{"formula": "H2O(ad) → OH(ad) + H(ad) on EtCp/Ir(211) (EtCp precoverage 1.6 × 10¹⁴ cm⁻²)", "case": "1.82 nm² cell", "xc": "rev-vdW-DF2", "length of the breaking O-H bond in the transition state [Å]": 1.37, "imaginary frequency of the transition state (magnitude, rigid slab) [cm-1]": 1115, "Bader charge on the adsorbate in the transition state (net) [e]": -0.20, "zero-point energy contribution to the forward activation barrier [eV]": -0.18}